Computed values

compound; case; method; instantaneous restoring force experienced by the GeH moiety at time 11.8 fs [eV/Å]; instantaneous restoring force experienced by the GeH moiety at time 23.8 fs [eV/Å]; instantaneous restoring force experienced by the GeH moiety at time 38.8 fs [eV/Å]; instantaneous restoring force experienced by the GeH moiety at time 57.32 fs [eV/Å]; instantaneous restoring force experienced by the GeH moiety at time 82.86 fs [eV/Å]; instantaneous restoring force experienced by the GeH moiety at time 112.17 fs [eV/Å]
Si0.5Ge0.5(100), with OH on each dimer's Si and H on its Ge, on alternate sides of the row; recoil ejection of GeH from the surface, kick along the outward normal to the group GeH as a whole, which has 1 Ge-Ge and 2 Ge-Si bonds to the surface and whose Ge lies 2.12 Å below the highest atom, 1.22 nm² cell at 0 K, one trajectory after a recoil of 8.166 eV; r2SCAN molecular dynamics; 3.19; 4.19; 3.64; 1.96; 0.69; 0.89